Computed values

[DFT-PBEsol] copper (Cu) (space group Fm-3m, cubic), randomly placed Mo atoms on Cu sites, 5.8 per 100 lattice sites, begun with parallel moments (remark: relaxed without spin): DOS at E_F = 0.42 states/(eV atom)
[RPBE on rescaled r²SCAN geometries] MoSi2 (space group I4/mmm), free-standing 2.94 nm thick (110) film, 13 atomic layers, with 5.6 O atoms/nm² adsorbed in an ordered layer on the top face: Fermi-level DOS normalized per conductor atom = 0.182 states/(eV atom)
[DFT-r2SCAN] diplatinum silicide (Pt2Si) (space group I4/mmm, tetragonal), free-standing 0.45 nm diameter [100] nanowire, 4 atoms per repeat, as Pt2Si2: smeared DOS at E_F (Fermi level inside the gap) = 0.403 states/(eV atom)
[LDA on PBEsol geometries] NiSi (space group Pnma), randomly placed Cl atoms on Si sites, 12.0 per 100 lattice sites, or 24% of the Si sites (remark: a cell changed shape, which a film might not allow): DOS at E_F = 0.40 states/(eV atom)
[RPBE on rescaled r²SCAN geometries] Ru2Si (space group Pnma, orthorhombic), free-standing 0.58 nm diameter [001] nanowire, 15 atoms per repeat, as Ru10Si5 (remark: partly reconstructed from the ideal cut; functionals differ widely on its moments): DOS at E_F = 0.833 states/(eV atom)
[DFT-PBEsol] NiAl (space group Pm-3m), randomly placed Sn atoms on Al sites, 25.0 per 100 lattice sites, or 50% of the Al sites (remark: the lattice partly rebuilt itself on relaxing; a cell changed shape, which a film might not allow): DOS at E_F = 0.36 states/(eV atom)
[LDA on PBEsol geometries] copper dialuminide (CuAl2) (space group I4/mcm, tetragonal), randomly placed W atoms on Al sites, 2.9 per 100 lattice sites, or 4% of the Al sites: DOS at E_F = 0.36 states/(eV atom)
[DFT-r2SCAN] hafnium nitride (HfN) (space group Fm-3m, cubic), free-standing 0.65 nm thick (111) film, 5 atomic layers, both faces Hf-terminated (remark: magnetic here, unlike the bulk, perhaps spuriously): DOS at E_F = 0.521 states/(eV atom)
[PBEsol on rescaled r²SCAN geometries] Al3Ru2 (space group I4/mmm, tetragonal), free-standing 0.75 nm diameter [100] nanowire, 10 atoms per repeat, as Al6Ru4 (remark: functionals differ widely on its moments): DOS at E_F = 0.848 states/(eV atom)
[DFT-PBEsol] amorphous Ti30Al45N25, melt-quenched (remark: its elements have begun to separate, so it may depend on the cell's size; a learned potential made the glass): DOS at E_F = 0.49 states/(eV atom)
[RPBE on rescaled r²SCAN geometries] ScAl2 (space group Fd-3m, cubic), free-standing 0.65 nm thick (111) film, 5 atomic layers, both faces Al-terminated and cut 1.64 Å above the next Sc layer: DOS at E_F = 0.591 states/(eV atom)
[DFT-PBEsol] scandium trialuminide (Al3Sc) (space group Pm-3m, cubic), randomly placed interstitial B atoms, 2.9 per 100 lattice sites: DOS at E_F = 0.34 states/(eV atom)